The band of the Hf-O stretch of O bonded to Hf and O (mixed with the bend of OH bonded to Hf and Si; 2 modes per cell) at the reacting site after the step O-HfCl3* + H2O2 → O-HfCl2(OOH)* + HCl (earlier: HfCl4 binds at O-H and loses Cl as HCl) on α-cristobalite SiO2(101) with 4.9 single silanols per nm² (1.6 nm² cell) was studied in HSE06-D3(BJ) (remark: such values missed their lab check in r2SCAN+rVV10; the product may have lower forms; less sure, as it couples to atoms that were held), where its intensity-weighted centroid of the harmonic frequencies equals 502 1/cm.